First-principles data

| Formula | Symmetry | System | experiment | Method | Remark | Result |
|---|---|---|---|---|---|---|
| free-standing (011) slab of polar orthorhombic (Pca21) HfO<sub>2</sub> with 6 cation layers | - | c-axis polarization, per 37 Å² cell: 1 extra OH⁻ on the positive side, 1 extra H⁺ on the negative side | - | LDA on r²SCAN+rVV10 geometries | not checked against measurements | surface energy σ (mean of both faces, relative to the crystal and free H2O at 0 K) 1.31 J m⁻²; energy with respect to the bulk monoclinic (P21/c) phase and isolated H<sub>2</sub>O at 0 K 555.2 meV per cation; total energy of the corresponding bulk phase relative to the bulk m-phase (P21/c) 48.6 meV per cation; energy of reaction of the pristine film with H<sub>2</sub>O, per charge pair formed on its faces (negative if exothermic) -3.612 eV |
| Ni2Si | Pnma | (110) surface, outer planes as cut: Ni/Ni/Ni/Si at depths of 0.0/0.2/0.6/0.8 Å, axes: 5.0 × 3.7 × 7.0 Å | - | rev-vdW-DF2 | not checked against measurements | surface energy σ (at mid-range chemical potentials) 2.41 J m⁻²; surface energy σ (Si-poor limit) 2.33 J m⁻²; surface energy σ (Si-rich limit) 2.49 J m⁻² |
| slab model of the monoclinic ZrO<sub>2</sub> (-111) surface (P21/c, free-standing, 5 cation layers) | - | in-plane lattice: relaxed, reference area: as cut, surfaces: bare | - | PBEsol on r²SCAN+rVV10 geometries | not checked against measurements | surface energy σ (mean of both faces) 1.03 J m⁻²; relative energy ΔE referenced to monoclinic P21/c bulk 286.5 meV per cation; vacuum-level difference ΔE<sub>vac</sub> between the two sides (absolute value) 0.00 eV |
| cubic rhodium | Fm-3m, #225 | (5 -1 1)-oriented surface, miscut from (100), without reconstruction | - | RPBE on rescaled PBEsol geometries | not checked against measurements | surface energy σ 2.21 J m⁻² |
| unsupported w-ZnO(10-10) film (P6_3mc, 6 cation layers) | - | in-plane lattice: relaxed, reference area: as cut, surfaces: bare | - | PBEsol on r²SCAN+rVV10 geometries | not checked against measurements | surface energy σ (mean of both faces) 0.98 J m⁻²; formation energy E<sub>f</sub> with respect to bulk wurtzite (P63mc) 172.0 meV per cation; vacuum-level difference ΔE<sub>vac</sub> between the two sides (absolute value) 0.00 eV |
| TiN | Fm-3m | (3 -1 1) surface, unreconstructed, vicinal to (100), second lowest-energy edge termination in PBEsol at midway chemical potentials, whose least coordinated atom is Ti with 3 neighbours, with 0.5 fewer N atoms per period than the crystal and its terraces would have | - | RPBE on rescaled PBEsol geometries | not checked against measurements | surface energy σ (chemical potentials midway between the pure elements' limits) 2.30 J m⁻² |
| cubic Mo<sub>3</sub>Al | Pm-3n, #223 | (210) facet, outer planes as cut: AlMo4/Mo/Al/Mo at depths of 0.0/0.6/1.1/1.7 Å | - | optB88-vdW//rev-vdW-DF2 | not checked against measurements | surface energy σ (at mid-range chemical potentials) 3.14 J m⁻² |
| slab model of the monoclinic Hf<sub>0.5</sub>Zr<sub>0.5</sub>O<sub>2</sub> (-101) surface (P21/c, free-standing, 10 cation layers) | - | interleaved Hf and Zr atomic planes, adsorbate-free | - | one-shot HSE06 on r²SCAN+rVV10 orbitals and geometries | not checked against measurements | surface energy σ (mean of both faces) 1.40 J m⁻²; relative energy ΔE referenced to monoclinic P21/c bulk 306.7 meV per cation |
| CoSi2 | Fm-3m | (310) surface | - | r²SCAN+rVV10//rev-vdW-DF2 | not checked against measurements | surface energy σ 2.61 J m⁻² |
| freestanding anatase (I41/amd) TiO<sub>2</sub> (001) slab with 6 cation layers | - | double-sided adsorption, 1 NH<sub>3</sub> per side per (2×2) cell of 57 Å² | - | LDA on r²SCAN+rVV10 geometries | not checked against measurements | surface energy σ (mean of both faces, relative to the crystal and free NH3 at 0 K) 0.89 J m⁻²; E<sub>ads</sub> per NH<sub>3</sub> on the clean slab (negative if exothermic) -1.554 eV |
| IrSi | Pnma | (011) surface, outer planes as cut: Ir2/Si2/Si2/Ir2 at depths of 0.0/0.8/1.9/2.7 Å, axes: 5.6 × 3.3 × 6.3 Å | - | RPBE//rev-vdW-DF2 | not checked against measurements | surface energy σ 2.22 J m⁻² |
| tetragonal tungsten disilicide | I4/mmm, #139 | (110) facet, axes: 3.2 × 3.2 × 7.9 Å | - | r²SCAN+rVV10//rev-vdW-DF2 | not checked against measurements | surface energy σ 2.73 J m⁻² |
| cubic tantalum | Im-3m, #229 | (3 3 -2)-oriented surface, miscut from (110), without reconstruction | - | LDA on rescaled PBEsol geometries | not checked against measurements | surface energy σ 2.99 J m⁻² |
| cubic molybdenum | Im-3m, #229 | (311) facet, miscut from (211), without reconstruction | Mo (Im-3m): mean surface energy = 2.6 J/m² | LDA on rescaled PBEsol geometries | not checked against measurements | surface energy σ 3.56 J m⁻² |
| NbAl3 | I4/mmm | (110) surface, outer planes as cut: Al2/AlNb/Al2/AlNb at depths of 0.0/1.4/2.7/4.1 Å, axes: 3.8 × 3.8 × 8.6 Å | - | optB88-vdW//rev-vdW-DF2 | not checked against measurements | surface energy σ (at mid-range chemical potentials) 1.38 J m⁻² |
| tetragonal pentamolybdenum trisilicide | I4/mcm, #140 | (100) facet, outer planes as cut: Mo2/Mo2/Si2/Mo2 at depths of 0.0/0.5/1.0/1.9 Å, axes: 9.7 × 9.7 × 4.9 Å | - | r²SCAN+rVV10//rev-vdW-DF2 | not checked against measurements | surface energy σ (at mid-range chemical potentials) 3.55 J m⁻² |